We ran r²SCAN+rVV10 on C₄H₇CdIN₂OS₂ (P2₁/c, monoclinic) and found that its hole effective mass along a is 0.39 mₑ.

We ran DFT-r2SCAN on Sc₃GaS₆ (Cmc2₁, orthorhombic) and found that its hole effective mass along a is 0.30 mₑ, its hole mass parallel to the c-axis is 1.4 mₑ and its hole effective mass along the b axis is 6.0 mₑ.

When ordered RbI₀.₂Cl₀.₈ (C2/m, monoclinic) is calculated with r²SCAN+rVV10, the hole effective mass along the b axis is 0.79 mₑ.

We ran DFT-r2SCAN on TlNd(SeO₄)₂ (C2/m, monoclinic) and found that its hole mass 19° off [101̄] is 1.6 mₑ, its hole effective mass along the b axis is 3.2 mₑ and its hole mass 16° off [101] is 6.1 mₑ.

We ran r²SCAN+rVV10 on CsLi₂AcBi₂ (P3̄m1, trigonal) and found that its basal-plane hole effective mass is 0.28 mₑ and its hole mass parallel to the c-axis is 2.7 mₑ.

When LiAgPu2S4 (P2/m) is calculated with DFT-r2SCAN, the hole effective mass along the b axis is 0.25 mₑ, the hole mass 2° off [101] is 0.59 mₑ and the hole mass 7° off [101̄] is 9.2 mₑ.

When wadeite-type Rb₂SnSi₃O₉ is calculated with DFT-r2SCAN, the basal-plane hole effective mass is 4.0 mₑ and the hole mass parallel to the c-axis is 2.3 mₑ.

When C₃H₁₂BN (R3m, rhombohedral) is calculated with r²SCAN+rVV10, the basal-plane hole effective mass is 11 mₑ and the hole mass parallel to the c-axis is 2.5 mₑ.

We ran r²SCAN+U on Sr₄CoSbO₈ (Cmmm, orthorhombic) and found that its hole mass parallel to the c-axis is 6.0 mₑ, its hole effective mass along the b axis is 6.1 mₑ and its hole effective mass along a is 6.3 mₑ.

We ran DFT-r2SCAN on NaTi₂V₃O₁₂ (R3̄c, rhombohedral) and found that its basal-plane hole effective mass is 1.8 mₑ and its hole mass parallel to the c-axis is 5.0 mₑ.

We ran r²SCAN+U on FeBPO₄(OH)₂ (P3₂21, trigonal) and found that its hole mass parallel to the c-axis is 4.8 mₑ.

When B17H17S2 (P-1) is calculated with r²SCAN+rVV10, the hole mass 11° off [111̄] is 4.1 mₑ, the hole mass 17° off [011] is 6.1 mₑ and the valence-band hole effective mass at an angle of 10° to a is 22 mₑ.